Formula	Symmetry	Theory	Calculated smallest valence-to-conduction band gap at the same k-point [eV]
N$_2$SiZn	P3m1	B3LYP	2.477
Hf$_2$N$_2$O	C2/c	r²SCAN	2.559